crystal  space group  case  functional  remark  result
α-quartz germanium(IV) oxide  #152  nearest-neighbor Y_{Ge}–Y_{Ge} pair, charge 0  r²SCAN  -  QTAIM charge of a single O atom 3.4 Å away from the defect centre -1.27 e; O QTAIM charge (single atom, 3.8 Å from the defect centre, lower-valued of 2 site types there) -1.31 e; Bader charge of one O atom 3.8 Å from the defect center (higher value of the 2 types at that distance) -0.61 e; q_Bader(O) averaged over 2 atoms 3.9 Å from the defect center -1.29 e; q_Bader(O) averaged over 2 atoms 4.1 Å from the defect center -1.27 e; QTAIM charge of a single Ge atom 4.9 Å away from the defect centre 2.50 e
hydroxylated α-Al2O3(0001) surface with 15.3 bridging OH groups per nm²  -  surface O atom (bonded to H and 2 Al, and to Al of the adsorbate; donating 2 H bonds to O; level with the adsorbate-free surface's top heavy atom; one of 2 alike) beside the adsorbed product of the step O-AlMeCl* + O3 → O-AlCl(OOOMe)* (earlier: AlMe2Cl monomer binds at O-H and loses Me as CH4), coverage 0.73 per nm²  r²SCAN on r²SCAN+rVV10 geometries  the product may have lower forms  Q_Bader of O (ground state) -1.52 e; QTAIM charge of O in the presence of the core hole, including the hole's charge -0.95 e; initial-state O 1s CLS range over like atoms (max − min) 0.16 eV
HfSiO4  I41/amd  F on O's site next to a vacancy of Hf, charge -3, atom: O with 1 Si at 1.58 Å and 1 Hf at 2.05 Å, 2.2 Å from the defect  r²SCAN  -  QTAIM atomic charge of O in the ground state -1.44 e; defect-induced change in the Bader charge on oxygen 0.04 e
SiO2 (amorphous, 4.1 surface F per nm²)  -  O atom (bonded to P, and to Si of the surface) of intact adsorbed BuPO3H2, coverage 0.69 per nm²  r²SCAN on r²SCAN+rVV10 geometries  one small patch, and a learned potential made the glass; the surface is metastable, as it has a lower form  Q_Bader of O (ground state) -1.57 e; QTAIM charge of O in the presence of the core hole, including the hole's charge -0.89 e; extra electrons in the adsorbate's Bader volumes with the core hole relative to the ground state (overestimate of charge transfer) 0.15